Calculated properties

Q: What does r2SCAN+rVV10 give for the reaction H2(g) + Cl* → H* + HCl(g) (exchange with a surface group; the molecule's H atom bonds to the surface group's Cl atom, and the rest of the molecule stays on the surface) at a surface Ga atom on otherwise clean GaP(110) surface (an adjacent phosphorus terminated by hydrogen, lateral cell area 1.25 nm²) (remark: the saddle covers only part of the step)?
A: The zero-point correction to the activation barrier (from the start of the path) is -0.01 eV and the ΔE_ZPE of the TS, referenced to infinitely separated reactants is 0.03 eV.

Q: What does r2SCAN+rVV10 give for the reaction N-H* + SiH3Me → N-SiH2Me* + H2 (first ligand exchange) on β-Si3N4(0001) surface with 6.0 NH2/nm² and 6.0 NH/nm² (lateral cell size 1.50 nm²)?
A: The ZPE correction to the activation energy relative to the adsorbed state is -0.11 eV, the ΔE_ZPE of the TS, referenced to infinitely separated reactants is -0.10 eV, the ZPE correction to the pre-reaction adsorption energy is 0.02 eV and the vibrational zero-point energy of the separated products relative to the separated reactants is -0.19 eV.